r2SCAN, from the Fermi surface predicts that tetragonal Mg-Ga-Al compound MgGa4Al3 [P4/mmm] has a ⟨ωp⟩ of 10.58 eV.